Computed values

trigonal PtCu$_2$Te$_6$ (No. 162) was studied in PBEsol, where its heat of formation equals -0.16 eV/atom.
Within PBEsol, monoclinic Rb$_2$Au$_2$HfTe$_4$ (No. 12) is found to have a density of states within about 0.2 eV of the Fermi energy of 0.113 states/eV per atom.
Within TM, monoclinic Li$_5$RuO$_4$ (No. 12) is found to have a hole conductivity effective mass (directional harmonic mean) of 2.451 m0 and a maximum spin magnetic moment on a single atom of 2.181 Bohr magnetons.
monoclinic Sn$_3$Pb$_3$S$_2$Te$_4$ (No. 6) (-0.5% uniaxial strain along [100]) was studied in r²SCAN, where its cell volume per atom equals 31.5 Å^3/atom.
rhombohedral Hf$_2$PtSe$_6$ (No. 148) was studied in r²SCAN+D3(BJ), where its hole conductivity effective mass (directional harmonic mean) equals 0.353 m0.
Within r²SCAN, tetragonal BaPbTa$_2$O$_6$ (No. 123) (-1% biaxial strain in the (001) plane) is found to have a unit-cell parameter a of 4.032 Å, a unit-cell parameter c of 8.224 Å, a density of 9.965 g/cm^3, an average nearest-neighbour interatomic distance of 2.191 Å, a minimum distance from Ta to its nearest neighbors of 2.016 Å and a largest Ta–ligand distance in the first coordination shell of 2.060 Å.
tetragonal Mn$_2$VGa$_3$ (No. 123) was studied in PET-OMat-S (machine-learned potential), where its bulk modulus B equals 117 GPa.
Within PET-OMat-S (machine-learned potential), triclinic CaZrSiGeO$_7$ (No. 1) is found to have a cell volume per atom of 13.3 Å^3/atom.
trigonal Ta$_2$Ti$_2$Cu$_3$ (No. 156) was studied in HSE06, where its calculated energy band gap equals 0.00 eV.
Pb2SnZnSe4 (Pm) (on the lattice of Pb2SnZnS4) was studied in r²SCANh, where its calculated minimum direct band gap equals 1.835 eV and its optical transition energy (median) equals 4.555 eV.
Within BEEF-vdW, tetragonal TiPt$_9$Cu$_2$ (No. 139) (I4/mmm order with 67% unlike pairs) is found to have a calculated energy band gap of 0.00 eV.
tetragonal BaLaFeO$_4$ (No. 107) was studied in PET-OMat-S (machine-learned potential), where its cell volume per atom equals 15.2 Å^3/atom.
La4Pb2O (I4/mmm) was studied in HSE06, where its calculated energy band gap equals 0.00 eV.
tetragonal K$_2$ScAlF$_4$Cl$_4$ (No. 139) was studied in PET-MAD-S 1.6 (machine-learned potential), where its shear modulus (VRH average) equals 25.15 GPa, its VRH Young's modulus equals 64.87 GPa, its elastic stiffness c11 equals 94.96 GPa, its elastic stiffness c12 equals 62.41 GPa, its elastic stiffness c13 equals 19.31 GPa and its elastic stiffness c33 equals 82.51 GPa.
tetragonal LuB$_2$C$_2$ (No. 127) (on the lattice of YB2C2) was studied in PBEsol, where its density of states within about 0.2 eV of the Fermi energy equals 0.168 states/eV per atom.
monoclinic Cs$_2$MgI$_4$ (No. 11) was studied in PBEsol, where its cell volume per atom equals 47.3 Å^3/atom.
Within HSE06, tetragonal V$_4$AlSn (No. 97) (on the lattice of Ta4AlSn) is found to have a bulk modulus B of 58 GPa.
Within rMS-RPBEl, tetragonal ZrTaFe$_2$Ir$_2$Ga$_2$ (No. 115) is found to have a magnetization M of 0.13 μB/atom.
Within HSE06, rhombohedral RbTaBr$_6$ (No. 166) (on the lattice of RbTaCl6) is found to have an average nearest-neighbour interatomic distance of 2.628 Å and a mean distance between the Br site and its first-shell neighbors of 2.494 Å.
Within LDA, PtCoNiSi6 (Imm2) is found to have a density of states within about 0.2 eV of the Fermi energy of 0.157 states/eV per atom.
orthorhombic PbZrO$_3$ (lead zirconate) (No. 55) (+3% biaxial strain in the (001) plane) was studied in r²SCAN, where its calculated minimum direct band gap equals 3.165 eV.
TiMoTaO6 (P-31c) was studied in vdW-DF2, where its calculated energy band gap equals 0.19 eV.
rhombohedral ordered Na$_{0.5}$Li$_{0.5}$PbCl$_3$ (No. 146) (on the lattice of NaLiSn2Cl6) was studied in HSE06, where its electron effective mass equals 1.31 m0.
Within LAK, monoclinic ordered Zr$_{0.5}$Hf$_{0.5}$SeTe (No. 10) (remark: doubtful: it includes the strain energy of another functional's geometry) is found to have a heat of formation of -1.17 eV/atom.